Simulation summary

Q: What does HSE03 give for the neutral point defect Va<sub>Ni</sub> (14-fold site) in Au<sub>2</sub>Ni<sub>3</sub>Sn<sub>2</sub> (R-3m) (supercell size: 28 atoms)?
A: The mean density of states in a window of roughly ±0.4 eV centred on E<sub>F</sub> is 0.364 states/eV per atom.

Task: estimate the WC result for the neutral point defect C<sub>i</sub> in CrInPt<sub>6</sub> (P4/mmm) (supercell size: 32 atoms).
Answer: mean density of states in a window of roughly ±0.4 eV centred on E<sub>F</sub> 0.850 states/eV per atom, electron spin polarization in an energy window around E<sub>F</sub> 43.59 % and maximum spin magnetic moment on a single atom 2.766 Bohr magnetons

Task: estimate the r2SCAN meta-GGA result for the (010) surface of TiVO3 (P21/m) (10.1 Å film) (remark: doubtful).
Answer: conduction band minimum below the vacuum level 3.40 eV

Q: What does DFT (PBEsol) give for the point defect Pb<sub>In</sub> (4-fold site) in CaIn<sub>5</sub>O<sub>8</sub> (F-43m) (substituted fraction x = 1/20)?
A: The mean density of states in a window of roughly ±0.4 eV centred on E<sub>F</sub> is 0.075 states/eV per atom.

Task: estimate the r2SCAN+rVV10 result for the point defect Ge<sub>Co</sub> in CoFeLa<sub>2</sub>O<sub>6</sub> (R-3) (substituted fraction x = 1/4).
Answer: total magnetic moment per cell 19 Bohr magnetons and maximum spin magnetic moment on a single atom 3.833 Bohr magnetons

Task: estimate the HSE06 hybrid DFT result for the neutral point defect Va<sub>As</sub> (site 1 of 7) in Al<sub>4</sub>As<sub>7</sub>Ga<sub>4</sub>Sb (Cm) (supercell size: 32 atoms).
Answer: calculated highest occupied to lowest unoccupied eigenvalue gap 0.000 eV

Q: What does optB88-vdW give for the (10-11) surface of Pt2Ag3 (R-3m) (7.2 Å film)?
A: The mean density of states in a window of roughly ±0.2 eV centred on E<sub>F</sub> is 0.523 states/eV per atom.

Task: estimate the r2SCAN meta-GGA result for a neutral Pt vacancy (site 2 of 4) in Mg2Pt9Ga (P4/mmm) (24-atom cell).
Answer: mean density of states in a window of roughly ±0.4 eV centred on E<sub>F</sub> 0.656 states/eV per atom

Task: estimate the MS-PBEl result for Ag<sub>2</sub>FeLa<sub>5</sub>(010) (Pbam) (6.1 Å thick film).
Answer: calculated band gap E<sub>g</sub> 0.00 eV

Task: estimate the HSE03 result for Ag<sub>2</sub>AlBSe<sub>4</sub>(100) (I-4) (8.6 Å thick film).
Answer: calculated direct band gap 1.822 eV

Q: What does r2SCAN meta-GGA give for the neutral point defect O<sub>i</sub> in CaO<sub>4</sub>S (I4<sub>1</sub>/a) (supercell size: 24 atoms)?
A: The largest displacement of a host atom is 0.404 Å.

Q: What does PET-MAD-S 1.6 (machine-learned potential) give for SrInP (Pnma)?
A: The E<sub>f</sub> is -0.93 eV per atom.

Q: What does vdW-DF2 give for Al<sub>2</sub>Se<sub>4</sub>Zn(101) (I-42m) (9.7 Å thick film) (remark: doubtful: it includes the strain energy of another functional's geometry)?
A: The surface energy per unit area is 0.57 J/m².

Task: estimate the DFT (PBEsol) result for the point defect Ni<sub>Zn</sub> in In<sub>2</sub>S<sub>2</sub>Se<sub>2</sub>Zn (P1) (substituted fraction x = 1/5) (remark: doubtful).
Answer: calculated widest DOS gap near the Fermi level E<sub>F</sub> 0.317 eV

Task: estimate the OFR2 result for La3GaO (P4/mmm).
Answer: mean density of states in a window of roughly ±0.2 eV centred on E<sub>F</sub> 0.951 states/eV per atom

Task: estimate the PET-OMat-S (machine-learned potential) result for Al<sub>3</sub>Ca<sub>2</sub>Rh (P6<sub>3</sub>/mmc).
Answer: incompressibility 67 GPa

Q: What does rVV10 give for Pt<sub>2</sub>SSnTe<sub>5</sub> (Cm)?
A: The E<sub>f</sub> is -0.26 eV per atom.

Q: What does DFT (PBEsol) give for Co<sub>3</sub>PdTi<sub>4</sub>(11-20) (R-3m) (8.5 Å thick film) (remark: doubtful)?
A: The maximum spin magnetic moment on a single atom is 0.111 Bohr magnetons.

Q: What does HSE06 hybrid DFT give for Ta9VMo6 (P4mm) (middle pair) (remark: doubtful: it includes the strain energy of another functional's geometry)?
A: The energy change ΔE on forming the pair from isolated defects is -0.028 eV.

Task: estimate the revTPSS result for NbSi<sub>4</sub>Ti<sub>4</sub>V (P4/m).
Answer: reflectance at 589 nm 51.07 %, optical constant n at 589 nm 3.366, extinction coefficient k at 589 nm 2.907, optical constant n at 193 nm 1.954 and extinction coefficient k at 193 nm 2.415

Task: estimate the BEEF-vdW result for Ag<sub>6</sub>As<sub>5</sub>Ba<sub>2</sub>(101) (I4/mmm) (4.5 Å thick film).
Answer: mean density of states in a window of roughly ±0.2 eV centred on E<sub>F</sub> 0.275 states/eV per atom

Q: What does DFT (PBEsol) give for H<sub>3</sub>Na<sub>2</sub>Rb (Immm)?
A: The volume is 17.8 A^3/atom.

Task: estimate the DFT-LDA result for the point defect Pb<sub>In</sub> in As<sub>3</sub>Ga<sub>2</sub>In (P1) (substituted fraction x = 1/6) (remark: doubtful: it includes the strain energy of another functional's geometry).
Answer: substitution energy 1.16 eV

Task: estimate the DFT-LDA result for the point defect Pb<sub>Sb</sub> in CoSbZn (F-43m) (substituted fraction x = 1/8).
Answer: mean density of states in a window of roughly ±0.4 eV centred on E<sub>F</sub> 0.757 states/eV per atom

Q: What does r2SCAN meta-GGA give for La<sub>4</sub>SrTe<sub>5</sub> (I4/mmm)?
A: The length of lattice vector a is 4.607 Å, the c lattice constant is 32.73 Å, the crystallographic density D<sub>x</sub> is 6.126 g/cm^3, the mean nearest-neighbor separation is 3.240 Å and the minimum interatomic distance is 3.222 Å.

Task: estimate the HSE06 hybrid DFT result for HfN<sub>2</sub>Zr(11-20) (P6<sub>3</sub>/mmc) (6.3 Å thick film).
Answer: calculated band gap E<sub>g</sub> 0.00 eV

Task: estimate the PBEsol+DMFT result for FeHgO (C2/m).
Answer: maximum long-time d-shell magnetic moment in the paramagnetic phase 3.474 Bohr magnetons and maximum equal-time d-shell moment 3.578 Bohr magnetons

Task: estimate the PET-OMat-S (machine-learned potential) result for Ni<sub>3</sub>Sn<sub>2</sub>Zr<sub>2</sub> (R3m).
Answer: incompressibility 130 GPa

Task: estimate the HSE06 hybrid DFT result for the point defect In<sub>Zn</sub> in Pd<sub>5</sub>SiZn<sub>2</sub> (Pbam) (substituted fraction x = 1/8) (remark: doubtful: it includes the strain energy of another functional's geometry).
Answer: substitution energy 0.18 eV

Q: What does DD-RSH-CAM give for the point defect Al<sub>S</sub> (site 2 of 3) in S<sub>3</sub>Zr (P2<sub>1</sub>/m) (substituted fraction x = 1/36)?
A: The calculated widest DOS gap near the Fermi level E<sub>F</sub> is 0.817 eV and the maximum spin magnetic moment on a single atom is 0.103 Bohr magnetons.
In the lab, undoped S3Zr (monoclinic, P21/m) shows an optical gap of 2.17 eV (single crystal, optical transmission).

Task: estimate the r2SCAN meta-GGA result for GeSe<sub>4</sub>Sn<sub>3</sub>(110) (P2/c) (10.5 Å thick film).
Answer: conduction band minimum below the vacuum level 3.58 eV

Task: estimate the optB88-vdW result for the (100) surface of Zr2PtGe2 (P4/mbm) (6.5 Å film).
Answer: conduction band minimum below the vacuum level 3.69 eV